Computed values

Calculations on GeSi₂O₆ (space group C2) ((010) in-plane biaxial strain of +2.4%) with PBE yield an a-axis lattice constant of 9.013 Å, a b-axis lattice constant of 4.965 Å, a cell parameter along the c axis of 5.720 Å, a density of 2.917 g/cc, a mean NN distance of 1.658 Å and a shortest Si nearest-neighbour distance of 1.639 Å.
Experiment gives YB6 (Pm-3m) a density of 3.72 g/cm³ (cubic) and a = 4.113 Å (cubic, CsCl type). Calculations on YB₆ (space group Pm3̄m) with PBE yield a density of 3.711 g/cc, a mean NN distance of 1.827 Å, an a-axis lattice constant of 4.098 Å and an Y-site bond length averaged over the 24 nearest neighbours of 3.010 Å.
With PBEsol, we obtain for BiPO₄ (space group Cmcm) (at 3 GPa) a distance from P to its farthest first-shell neighbor of 1.552 Å and a volume change of -3.079 %.
With RPBE, we obtain for Ga2AlP3 (space group Cm) (remark: doubtful: it includes the strain energy of another functional's geometry) an E_f of -0.47 eV atom⁻¹.